First-principles data

The reaction O-HfBr3* + NH3 → O-HfBr2(NH2)* + HBr (co-reactant's ligand exchange; following O-H* + HfBr4 → O-HfBr3* + HBr; the grafted Hf is bonded to one O and one OH of the surface) on low-cristobalite SiO2(101) with 4.9 single silanol groups per square nanometre (1.63 nm² supercell) was studied in RPBE//r2SCAN+rVV10 (remark: not checked against measurements), where its binding energy before reaction (negative if bound) equals -0.74 eV, its ΔE_rxn from the separated reactants to the separated products equals 0.87 eV, its E(separated products, best site found) − E(separated reactants) equals 0.66 eV, its reaction energy from separated reactants to adsorbed products, before desorption equals 0.64 eV and its energy of desorption of the gaseous product equals 0.23 eV.

The etch step (*Si)(*SiH)2SiH + MeOH(g) → (*Si)(*SiH)2Si(OCH3) + H2(g) (MeOH replacing H) on Si(110) with a single hydrogen atom chemisorbed on each first-layer silicon atom (cell area 1.25 nm²) was studied in HSE06-D3(BJ)//r2SCAN+rVV10 with a ωB97M-V cluster correction (remark: not checked against measurements), where its binding energy of the reactant to the surface (negative if bound) equals -0.22 eV, its ΔE (separated reactants → separated products) equals -0.66 eV, its reaction energy from separated reactants to adsorbed products equals -0.71 eV and its desorption energy E_des of the volatile product equals 0.05 eV.

The etch step (*Ge)(*GeH)(*Si)Si(OH) + H2O(g) → (*Ge)(*GeH)Si(OH)2 + *SiH (H2O breaking the Si-Si back bond) on Si0.5Ge0.5(100) with Si–OH and Ge–H on every dimer, alternating between the two sides of the row (Si site with initial bond lengths Si–O 1.66 Å, Si–Si 2.36 Å, Si–Ge 2.40 and 2.47 Å, cleavage of the 2.36 Å bond, 1.22 nm² surface cell) was studied in HSE06-D3(BJ)//r2SCAN+rVV10 with a ωB97M-V cluster correction (remark: not checked against measurements; one random arrangement of the alloy), where its binding energy of the reactant to the surface (negative if bound) equals -0.63 eV and its product energy relative to the separated reactants equals -0.66 eV.

The reaction N-H* + Hf(NMe2)4 → N-Hf(NMe2)3* + HNMe2 (first ligand exchange) on aminated monoclinic HfO2(001), with 3.8 bridging NH2 and 3.8 bridging OH per nm² (1.06 nm² supercell) was studied in ωB97M-V//r2SCAN+rVV10 (remark: not checked against measurements), where its binding energy before reaction (negative if bound) equals -1.86 eV, its ΔE_rxn from the separated reactants to the separated products equals -1.29 eV, its E(separated products, best site found) − E(separated reactants) equals -1.56 eV, its reaction energy from separated reactants to adsorbed products, before desorption equals -1.90 eV and its energy of desorption of the gaseous product equals 0.61 eV.

Within r2SCAN+rVV10, the reaction SiH2Cl2(g) → SiH2Cl* + Cl* (dissociative adsorption; SiH2Cl goes to the Ge rest atom and Cl to the Ge adatom) at an adatom and the nearest rest atom (bare Ge and bare Ge) on clean Ge(111)-2×2 adatom surface (1.66 nm² supercell) (remark: not checked against measurements) is found to have a binding energy before reaction (negative if bound) of -0.38 eV and a reaction energy from separated reactants to product of -1.02 eV.